Simulation summary

When Nb3 Ru1 Ta4 (P4/mmm, tetragonal) is calculated with r²SCAN, the Im ε_inter at ħω = 3 eV is 16 and the Im ε_inter at ħω = 5 eV is 18. We ran r²SCAN+rVV10 on Au2 Ba1 Sb2 Y1 (P-3m1, trigonal) and found that its Im ε_inter at ħω = 0.5 eV is 15, its Im ε_inter at ħω = 0.75 eV is 7.5, its Im ε_inter at ħω = 1 eV is 6.8, its Im ε_inter at ħω = 1.25 eV is 8.0, its Im ε_inter at ħω = 1.5 eV is 12 and its Im ε_inter at ħω = 2 eV is 24. We ran r²SCAN on B4 Ca2 Ir4 Pt1 (Fmmm, orthorhombic) and found that its Im ε_inter at ħω = 0.5 eV is 9.5, its Im ε_inter at ħω = 0.75 eV is 14, its Im ε_inter at ħω = 1 eV is 21, its Im ε_inter at ħω = 1.25 eV is 23, its Im ε_inter at ħω = 1.5 eV is 28 and its Im ε_inter at ħω = 2 eV is 21. When Nb4AuGaC2 (P-6m2) is calculated with r²SCAN, the Im ε_inter at ħω = 0.5 eV is 32, the Im ε_inter at ħω = 0.75 eV is 48, the Im ε_inter at ħω = 1 eV is 48, the Im ε_inter at ħω = 1.25 eV is 35, the Im ε_inter at ħω = 1.5 eV is 31 and the Im ε_inter at ħω = 2 eV is 20.